Calculated properties

A (11-20)-oriented surface of 4H-ZnS (film thickness 3.8 Å) was studied in HSE06@PBE, where its computed band gap equals 4.1 eV. Measurements on bulk ZnS (4H, P63mc) find a band gap of 3.85 eV.